First-principles data

We ran PBEsol ΔSCF on r2SCAN+rVV10 geometries on a surface Hf atom (bonded to 6 O, and to Cl of the adsorbate; 1.8 Å below the adsorbate-free surface's top heavy atom; one of 2 alike) beside the adsorbed product of the step O-H* + ZrCl4 → O-ZrCl3* + HCl on hydroxylated monoclinic HfO2(-111) surface (2.3 terminal OH/nm², 2.3 bridging OH/nm²) (adsorbed at a surface density of 0.76 × 10¹⁴ per cm²) (remark: its lab check passed, but had no case like this; its calibration, in a metal, may not carry over; the product may have lower forms; less sure for a transition metal in a compound) and found that its Hf 4f7/2 BE (vs. E_vac of the adsorbate-free surface, one-point calibration to experiment) is 21.09 eV.